DFT results

With r2SCAN+rVV10, we obtain for the rubidium chromium vanadium sulfide Rb2CrVS4 [C2/c] a splitting between the top valence band and the next same-spin band of 0.00 eV.
Calculations on C15H17NO2S [P-1] with r2SCAN+rVV10 yield a N 2p electron count per atom (filled states) of 3.9, an occupied N 2p band center relative to the valence band maximum of -5.27 eV, a S 3p electron count per atom (filled states) of 1.5 and an occupied S 3p band center relative to the valence band maximum of -7.53 eV.